ThPt2Si2 (space group I4/mmm), -1.2% biaxial strain in the (100) plane by PET-MAD-S 1.6 (machine-learned potential) -> mean atomic volume 17.4 Å^3/atom
RbAgF3 (space group Pm-3m), started as Pm-3m by DFT-PBE -> formation energy per atom -1.97 eV per atom
Ti2CO2 (space group I-4m2) by SevenNet-0+D3(BJ) (machine-learned potential) (remark: doubtful: it relaxed to a cell whose proportions differ from the given one's by over 8%) -> formation energy per atom -1.82 eV per atom
SnSi4C5 (space group R3m), +1.5% biaxial strain in the (10-10) plane by PET-MAD-S 1.6 (machine-learned potential) -> energy relative to the unstrained structure 7.458 meV per atom, half-trace of the in-plane stress tensor (compression negative) 6.793 GPa